Calculated properties

SbAsSe3 in Pnma, orthorhombic
functional: HSE06+D3
volume: 24.1 Å³ per atom

Sc5S7 (scandium sulfide) in C2/m, monoclinic
functional: r2SCAN+rVV10
volume: 19.1 Å³ per atom

Ga2Si (gallium silicide) in I41/amd, tetragonal
functional: r²SCAN
volume: 17.0 Å³ per atom

BaAl intermetallic in R-3m, rhombohedral
functional: optB86b-vdW
volume: 40.3 Å³ per atom